Calculated properties

Compound; System; Theory; Remark; Log10 of the rate constant of the reaction from the adsorbed state in s⁻¹ (250 °C)
methylated amorphous SiO₂ with 2.8 × 10¹⁴ Si-CH₃/cm² and 1.4 × 10¹⁴ OH/cm² (SiOCH model); "reaction APTES → C9H22NO3Si* + H* (by N-H scission, opening one of the surface's Si-O bonds; APTES = (3-aminopropyl)triethoxysilane), supercell area 1.45 nm², p_gas = 10 Pa"; transition-state theory on ωB97M-V//r2SCAN+rVV10; "r2SCAN+rVV10 missed its lab check on sticking probabilities; one patch of a glass that a learned potential made; the slab may have a lower form; with estimated vibrations"; -1.3
amorphous HfO₂ with 6.7 OH/nm²; "reaction SiMe3(OMe) → SiMe3* + OMe* (with further changes of bonds; SiMe3(OMe) = methoxytrimethylsilane), supercell area 1.19 nm², p_gas = 10 Pa"; transition-state theory on optB88-vdW//r2SCAN+rVV10; "r2SCAN+rVV10 missed its lab check on sticking probabilities; a lower path may exist; one patch of a glass that a learned potential made; with estimated vibrations"; -2.2
β-Si3N4(0001) with 6.0 OH and 6.0 NH per nm²; reaction O-H* + HfCpCl3 → O-HfCl3* + CpH (HfCpCl3 = trichloro(cyclopentadienyl)hafnium), 1.50 nm² cell, gas at 10 Pa; transition-state theory on ωB97M-V//r2SCAN+rVV10; "r2SCAN+rVV10 missed its lab check on sticking probabilities; includes a surface proton's move; the slab has a lower form; with estimated vibrations"; -4.9
amorphous Al2O3 with 7.2 OH per nm²; "reaction Mo(CO)6 → Mo(CO)5* + CO at a full inhibitor layer of methanesulfonic acid (bound by MeSO3H + OH* → CH3SO3* + H2O; 3.6 per nm²), 1.11 nm² cell, gas at 10 Pa"; transition-state theory on ωB97M-V//r2SCAN+rVV10; "not checked against measurements; an unconfirmed saddle; one patch of a glass that a learned potential made; the slab has a lower form; with estimated vibrations"; -13.8